NbMo11Al4 [No. 121], neutral point defect Nb_Al, 32 atoms per supercell
functional: DFT-PBEsol
mean density of states in a window of roughly ±0.4 eV centred on EF: 0.471 states/eV per atom

CaYPt4In2 [No. 187], neutral point defect In_Y, 32 atoms per supercell
functional: HSE12s
mean density of states in a window of roughly ±0.4 eV centred on EF: 0.370 states/eV per atom

LaRh2Si2N [No. 139], point defect P_N, substitution level 1/5
functional: DFT-HSE06
mean density of states in a window of roughly ±0.4 eV centred on EF: 0.277 states/eV per atom

Rh2NiSn [Fm-3m], Pt substituting for Ni, 1 in 8
functional: DFT-PBEsol
mean density of states in a window of roughly ±0.4 eV centred on EF: 1.190 states/eV per atom
spin polarisation of the electronic states near the Fermi level: -40.95 %
net spin magnetisation per cell: 7.566 Bohr magnetons
highest spin moment of any atom: 0.746 Bohr magnetons

trivanadium tetrasulfide [No. 176], point defect B_S (6-fold site), substitution level 1/16
functional: DFT-HSE06
mean density of states in a window of roughly ±0.4 eV centred on EF: 0.268 states/eV per atom

BaPdZnAl [No. 160]
functional: DFT-HSE06
mean density of states in a window of roughly ±0.4 eV centred on EF: 0.580 states/eV per atom

Ti2Nb3Ge3 [No. 193], substitutional vanadium on the titanium site, substitution level 1/8
functional: DFT-r2SCAN
remark: doubtful: the cells may differ in a second way, such as a distortion that only some of them made, so their differences needn't come from the stated change
mean density of states in a window of roughly ±0.4 eV centred on EF: 0.771 states/eV per atom

LaYSb [P4/nmm]
functional: DFT-PBEsol
mean density of states in a window of roughly ±0.4 eV centred on EF: 1.142 states/eV per atom
GH: 31.83 GPa
Hill-averaged Young's modulus: 81.34 GPa
C11: 96.21 GPa
C12: 52.69 GPa
C13: 30.87 GPa

Sc2SbTe [No. 123], point defect P_Te, substitution level 1/8
functional: DFT-PBEsol
mean density of states in a window of roughly ±0.4 eV centred on EF: 0.433 states/eV per atom

KOsOCl4, free-standing 2D crystal
functional: rVV10
mean density of states in a window of roughly ±0.4 eV centred on EF: 0.580 states/eV per atom
spin polarisation of the electronic states near the Fermi level: -24.42 %
highest spin moment of any atom: 0.446 Bohr magnetons

Ti7Nb3Ga3Sb3 [No. 189], neutral point defect Va_Ti (15-fold site), 32 atoms per supercell
functional: DFT-PBEsol
mean density of states in a window of roughly ±0.4 eV centred on EF: 0.821 states/eV per atom

Fe7PtNi6 [No. 123]
functional: DFT-HSE06
remark: doubtful: it relaxed to a cell whose proportions differ from the given one's by over 8%
mean density of states in a window of roughly ±0.4 eV centred on EF: 0.344 states/eV per atom
spin polarisation of the electronic states near the Fermi level: -35.14 %
GH: 73.70 GPa
Hill-averaged Young's modulus: 193.1 GPa
C11: 315.2 GPa
C12: 50.96 GPa